crystal & space group & system & functional & remark & result \\
\hline
Sc2HfIn & P4/mmm & (110) surface, 6.9 Å film & HSE03+SOC & - & density of electronic states g(E) within roughly 0.2 eV on either side of the Fermi level 1.001 states/eV per atom \\
CoGaGe & - & (110) film, about 10 Å thick (on the ordered crystal's own axes), with Ni for the outermost Co & LDA & - & density of electronic states g(E) within roughly 0.2 eV on either side of the Fermi level 0.629 states/eV per atom \\
Nb-W-Mo compound NbW$_{2}$Mo$_{8}$ & C2/m & (100) facet, 5.6 Å thick & r²SCAN & - & density of electronic states g(E) within roughly 0.2 eV on either side of the Fermi level 1.011 states/eV per atom \\
Cs$_{2}$IrClBr$_{5}$ & I4mm & - & r²SCAN+D3(BJ)-ATM & - & density of electronic states g(E) within roughly 0.2 eV on either side of the Fermi level 0.679 states/eV per atom; spin polarisation in the vicinity of the Fermi level -93.39 %; highest spin moment of any atom 0.561 μ_B \\
Hf$_{2}$ZrIrAu$_{2}$Al$_{3}$(010) surface & Amm2 & 11.6 Å thick & WC & - & density of electronic states g(E) within roughly 0.2 eV on either side of the Fermi level 0.559 states/eV per atom \\
Pd-Cu compound Pd$_{4}$Cu & I4/mmm & - & r²SCAN+D3(BJ) & - & density of electronic states g(E) within roughly 0.2 eV on either side of the Fermi level 1.532 states/eV per atom \\
B31 rhodium germanide(001) surface & - & 9.7 Å thick & r²SCAN & - & density of electronic states g(E) within roughly 0.2 eV on either side of the Fermi level 0.519 states/eV per atom \\
Ta-W compound Ta$_{4}$W & I4/m & (100) facet, 10.9 Å thick & r²SCAN & - & density of electronic states g(E) within roughly 0.2 eV on either side of the Fermi level 0.968 states/eV per atom \\
niobium nickel indium carbide (Nb$_{4}$NiInC$_{2}$) & P$\bar{6}$m2 & (11$\bar{2}$0) facet, 7.8 Å thick & HSE06 & - & density of electronic states g(E) within roughly 0.2 eV on either side of the Fermi level 0.351 states/eV per atom \\
Sc2O & - & (101) film, about 12 Å thick, with La for the outermost Sc & HSE06 & - & density of electronic states g(E) within roughly 0.2 eV on either side of the Fermi level 0.514 states/eV per atom \\
La2Y3 & R-3m & (11-20) surface, 3.6 Å film & HSE12 & doubtful: the cells may differ in a second way, such as a distortion that only some of them made, so their differences needn't come from the stated change & density of electronic states g(E) within roughly 0.2 eV on either side of the Fermi level 1.886 states/eV per atom \\
Ga2AlN2As & Imm2 & - & vdW-DF-cx & - & density of electronic states g(E) within roughly 0.2 eV on either side of the Fermi level 0.096 states/eV per atom \\
V2Pt3Zn & P4/mmm & (110) surface, 5.8 Å film & PBEsol & - & density of electronic states g(E) within roughly 0.2 eV on either side of the Fermi level 0.864 states/eV per atom \\
Gd2B3C2 & Cmmm & - & r²SCAN & - & density of electronic states g(E) within roughly 0.2 eV on either side of the Fermi level 0.261 states/eV per atom; spin polarisation in the vicinity of the Fermi level 5.10 %; highest spin moment of any atom 7.047 μ_B \\
Ca4Ag2ZnGa & R-3m & (11-20) surface, 7.7 Å film & PBEsol & doubtful & density of electronic states g(E) within roughly 0.2 eV on either side of the Fermi level 0.844 states/eV per atom \\
Hf-Pd-Ni compound HfPdNi & I4mm & (110) facet, 11.6 Å thick & mBEEF & - & density of electronic states g(E) within roughly 0.2 eV on either side of the Fermi level 0.559 states/eV per atom \\
titanium zirconium tantalum selenide (TiZrTaSe$_{6}$) & R3 & two-dimensional crystal, 1 monolayer & rVV10 & doubtful & density of electronic states g(E) within roughly 0.2 eV on either side of the Fermi level 0.491 states/eV per atom \\
Ti-Al compound TiAl$_{6}$ & C2/m & - & PBEsol & - & density of electronic states g(E) within roughly 0.2 eV on either side of the Fermi level 0.681 states/eV per atom \\
Ba-Au-Sn compound Ba$_{2}$Au$_{2}$Sn & Immm & (100) facet, 9.5 Å thick & HSE06 & doubtful & density of electronic states g(E) within roughly 0.2 eV on either side of the Fermi level 0.418 states/eV per atom \\
yttrium hafnium phosphide (YHfP$_{2}$) & R$\bar{3}$m & (11$\bar{2}$0) facet, 7.6 Å thick & PBEsol & - & density of electronic states g(E) within roughly 0.2 eV on either side of the Fermi level 0.418 states/eV per atom \\
molybdenum palladium nitride (Mo$_{3}$Pd$_{2}$N) & P4$_{1}$32 & (001) facet, 5.1 Å thick & HSE06 & - & density of electronic states g(E) within roughly 0.2 eV on either side of the Fermi level 0.604 states/eV per atom \\
titanium gallium carbide (Ti$_{3}$GaC) & C2/m & - & r²SCAN & - & density of electronic states g(E) within roughly 0.2 eV on either side of the Fermi level 0.686 states/eV per atom \\
Pd3Cu2 & P4/mmm & - & SG4 & - & density of electronic states g(E) within roughly 0.2 eV on either side of the Fermi level 1.077 states/eV per atom \\
Mn-Ir compound Mn$_{3}$Ir & Pm$\bar{3}$m & (111) facet, 8.2 Å thick & rev-vdW-DF2 & doubtful & density of electronic states g(E) within roughly 0.2 eV on either side of the Fermi level 1.274 states/eV per atom; spin polarisation in the vicinity of the Fermi level -1.68 % \\
Ta2AuAl & P4mm & (110) surface, 4.0 Å film & HSE06 & - & density of electronic states g(E) within roughly 0.2 eV on either side of the Fermi level 0.673 states/eV per atom \\
Hf-Ga-Bi compound Hf$_{6}$GaBi$_{2}$ & P$\bar{6}$2m & (10$\bar{1}$0) facet, 6.6 Å thick & HSE12s & - & density of electronic states g(E) within roughly 0.2 eV on either side of the Fermi level 0.702 states/eV per atom \\
Rh-Ni compound RhNi$_{3}$ & I4/mmm & (100) facet, 7.1 Å thick & HSE06 & doubtful: the cells may be in different spin or electronic states, so their differences needn't come from the stated change & density of electronic states g(E) within roughly 0.2 eV on either side of the Fermi level 0.232 states/eV per atom; spin polarisation in the vicinity of the Fermi level -1.56 %; highest spin moment of any atom 1.161 μ_B \\
RhCo3 & P63/mmc & - & PBEsol+SOC & - & density of electronic states g(E) within roughly 0.2 eV on either side of the Fermi level 1.160 states/eV per atom; highest spin moment of any atom 1.671 μ_B; maximum absolute local orbital moment 0.078 μ_B \\
La-Ag-Zn compound LaAgZn$_{2}$ & Fm$\bar{3}$m & (110) facet, 9.7 Å thick & r²SCAN & - & density of electronic states g(E) within roughly 0.2 eV on either side of the Fermi level 0.771 states/eV per atom \\
InTeS$_{2}$(11$\bar{2}$0) surface & R$\bar{3}$m & 5.7 Å thick & HSEsol & doubtful: the k-mesh, or the interpolation on it, may be too coarse & density of electronic states g(E) within roughly 0.2 eV on either side of the Fermi level 0.266 states/eV per atom \\
manganese cobalt telluride (MnCoTe$_{2}$) & P$\bar{4}$m2 & - & LDA & doubtful & density of electronic states g(E) within roughly 0.2 eV on either side of the Fermi level 1.069 states/eV per atom; avg. Fermi velocity v$_{F}$ 1.942 10⁵ m/s; spin polarisation in the vicinity of the Fermi level 4.83 %; highest spin moment of any atom 2.781 μ_B \\
L21 UNi$_{2}$In & - & - & LDA & - & density of electronic states g(E) within roughly 0.2 eV on either side of the Fermi level 1.452 states/eV per atom; avg. Fermi velocity v$_{F}$ 1.932 10⁵ m/s \\